{"compound": "Ti5NbSb2", "space_group": "P-4m2", "method": "r²SCAN", "Sb 5p orbital occupancy per atom": 3.8, "occupied Sb 5p band center relative to the Fermi level [eV]": -4.16}